Computed values

A neutral missing hafnium atom (v_Hf) (site 3 of 3) in Hf5TiN6 (P2/m) (24-atom supercell, referenced to the pure elements) was studied in DFT-HSE06 (remark: doubtful: it includes the strain energy of another functional's geometry), where its defect formation enthalpy ΔHf equals 2.4 eV.
A neutral H interstitial in YW4O12 (I4/mmm) (34-atom cell, from the pure elements) was studied in DFT-HSE06 (remark: doubtful: it includes the strain energy of another functional's geometry), where its defect formation enthalpy ΔHf equals 3.7 eV.
Within DFT-r2SCAN, a neutral Po vacancy (5-fold site) in CaLu2Po4 (P2/m) (28-atom cell, from the pure elements) is found to have a defect formation enthalpy ΔHf of 3.8 eV.
A neutral Pt-on-Se antisite (site 2 of 3) in Pt3TeS2Se3 (P3m1) (36-atom cell, from the pure elements) was studied in rVV10, where its defect formation enthalpy ΔHf equals 1.0 eV.